Crystal; Symmetry; Case; Theory; Remark; Surface energy σ [J m⁻²]
MgNiSi (100); P4/nmm, No. 129; film 7.7 angstroms in thickness; PET-OMat-S (machine-learned potential); -; 1.2
YbFe4Ge2 (001); P4_2/mnm, No. 136; film 9.4 angstroms in thickness; BEEF-vdW; doubtful: it includes the strain energy of another functional's geometry; 1.6
uranium oxide selenide (100); P4/nmm, No. 129; film 7.6 angstroms in thickness; PET-OMat-S (machine-learned potential); -; 0.7
Fr3As; P63/mmc; (0001) surface, 11.3 Å film; DFT (r2SCAN); -; 0.2
Y2Ni3 (110); Cmce, No. 64; film 8.8 angstroms in thickness; hybrid DFT (HSE06); doubtful: it includes the strain energy of another functional's geometry; 1.5
Ru2Co2NiAl5; R-3m; (11-20) surface, 6.1 Å film; DFT (PBEsol); -; 2.4
BaCuCrAs2 (100); I-4m2, No. 119; film 4.1 angstroms in thickness; hybrid DFT (HSE06); doubtful: it includes the strain energy of another functional's geometry; 0.7
SrAg5Se4; Immm; (100) surface, 6.3 Å film; PET-OMat-S (machine-learned potential); -; 0.4
ordered Cd0.25Zn0.75Te (010); Cm, No. 8; film 10.9 angstroms in thickness; AM05; doubtful: it includes the strain energy of another functional's geometry; 0.3
Ir3Zn2 (10-11); R-3m, No. 166; film 9.4 angstroms in thickness; DFT (PBEsol); -; 2.5
CaWO4; I41/amd; (100) surface, 3.7 Å film; DFT (PBEsol); -; 0.4
NaFeP; P4/nmm; (101) surface, 16.4 Å film; PET-OMat-S (machine-learned potential); -; 1.0
MnFeSi; P-62m; (10-10) surface, 10.9 Å film; DFT (PBEsol); -; 2.7
PdAu2Sn6; C2/m; (100) surface, 15.1 Å film; DFT (PBEsol); -; 0.8
FrNa2Bi (010); Pmmn, No. 59; film 7.6 angstroms in thickness; MS-B86bl; doubtful: it includes the strain energy of another functional's geometry; 0.2
Sc4PS4 (110); I4/m, No. 87; film 17.3 angstroms in thickness; hybrid DFT (HSE06); doubtful: it includes the strain energy of another functional's geometry; 1.1
La2FeCoCGe2 (010); Cm, No. 8; film 4.0 angstroms in thickness; DFT (r2SCAN); doubtful: it includes the strain energy of another functional's geometry; 1.5
InAlSe2; C2/c; (001) surface, 12.3 Å film; hybrid DFT (HSE06); -; 0.4
MoIr; P4/mmm; (110) surface, 3.9 Å film; DFT (PBEsol); -; 3.4
Mg4RhNi (110); P4/mmm, No. 123; film 8.8 angstroms in thickness; TM; doubtful: it includes the strain energy of another functional's geometry; 1.5
Rb2MgCl2Br2 (100); I4/mmm, No. 139; film 5.0 angstroms in thickness; hybrid DFT (HSE06); -; 0.2
lithium platinate (010); C2/m, No. 12; film 4.5 angstroms in thickness; hybrid DFT (HSE06); doubtful: it includes the strain energy of another functional's geometry; 3.4
TaMoN2 (11-20); P-3m1, No. 164; film 7.2 angstroms in thickness; DFT (r2SCAN); -; 2.7
Ga3BNAs3 (010); Cm, No. 8; film 5.5 angstroms in thickness; DFT (PBEsol); -; 0.5
BaCu2HfSe4 (100); I222, No. 23; film 12.6 angstroms in thickness; DFT (LDA); doubtful: it includes the strain energy of another functional's geometry; 0.5
CaZnAs (010); C2/m, No. 12; film 8.4 angstroms in thickness; r²SCAN+rVV10; -; 0.8
AgHg2AlS4 (100); I-42m, No. 121; film 8.6 angstroms in thickness; HISS; doubtful: it includes the strain energy of another functional's geometry; 0.4
IrRh2Ni2Al5 (11-20); R3m, No. 160; film 6.2 angstroms in thickness; N12; doubtful: it includes the strain energy of another functional's geometry; 2.0
Ti2VC (11-20); P6_3/mmc, No. 194; film 5.9 angstroms in thickness; DFT (PBEsol); -; 2.4
MnP-type vanadium(II) sulfide (010); -; film 6.3 angstroms in thickness; DFT (r2SCAN); -; 1.1
Nb3Ru4Cu; I4/mmm; (100) surface, 11.0 Å film; hybrid DFT (HSE06); doubtful: it includes the strain energy of another functional's geometry; 2.7
Be6NiZn; R-3m; (11-20) surface, 3.7 Å film; DFT (r2SCAN); -; 1.7